DFT results

Task: estimate the PBEsol+D3(BJ) result for In5GaSb5As (space group Cm) (remark: doubtful: it includes the strain energy of another functional's geometry).
Answer: energy of mixing from In5GaAs6 and In5GaSb6 in the Cm structure 18.20 meV/atom